Ti11SnN11 (P4/mmm), (001) surface by DFT (r2SCAN) -> E_surf 0.52 J/m2
NaCo₂InIr₂S₈ (No. 2) by r2SCAN+rVV10 -> calculated smallest direct gap 0.11 eV